r²SCAN gives BaPd4O8 (R-3m) an energy offset ΔE to the next same-spin valence band of 0.03 eV. r2SCAN+U gives orthorhombic CrAmO3 (chromium americium oxide) (#62) a mean atomic volume of 11.4 Å³/atom.